{"formula": "polar orthorhombic (Pca21) HfO2 with Sc on 6.25% of the cation sites and H on 3.12% of the anion sites", "case": "stress-free, one quasi-random Hf30Sc2O62H2 cell, uniform polarization reversal with the polar and spacer layers swapping roles", "xc": "DFT (r2SCAN)", "remark": "not checked against measurements", "ΔE between final and initial polarization states, E_final − E_initial, with dopants kept on their original sites [meV per formula unit]": 19.3, "Ps along c (ΔP/2) [μC/cm2]": 50.4}
{"formula": "polar orthorhombic (Pca21) Hf0.5Zr0.5O2 with Al on 12.5% of the cation sites and W on 6.25% of the cation sites", "case": "stress-free, one quasi-random Hf13Zr13Al4W2O64 cell, uniform polarization reversal with the polar and spacer layers swapping roles", "xc": "r2SCAN+rVV10", "remark": "not checked against measurements", "ΔE between final and initial polarization states, E_final − E_initial, with dopants kept on their original sites [meV per formula unit]": -23.5, "Ps along c (ΔP/2) [μC/cm2]": 35.7}
{"formula": "polar orthorhombic (Pca21) HfO2 with Ca on 6.25% of the cation sites and Nb on 12.5% of the cation sites", "case": "stress-free, one quasi-random Hf26Nb4Ca2O64 cell, uniform polarization reversal with the polar and spacer layers swapping roles", "xc": "r2SCAN+rVV10", "remark": "not checked against measurements", "ΔE between final and initial polarization states, E_final − E_initial, with dopants kept on their original sites [meV per formula unit]": 4.4, "Ps along c (ΔP/2) [μC/cm2]": 53.2}
{"formula": "ferroelectric orthorhombic ZrO2 (space group Pca21) with 1.56% of the anion sites occupied by S", "case": "stress-free, Zr32O63S cell, uniform polarization reversal with the polar and spacer layers swapping roles", "xc": "DFT (LDA)", "remark": "not checked against measurements", "ΔE between final and initial polarization states, E_final − E_initial, with dopants kept on their original sites [meV per formula unit]": 23.6, "Ps along c (ΔP/2) [μC/cm2]": 56.2}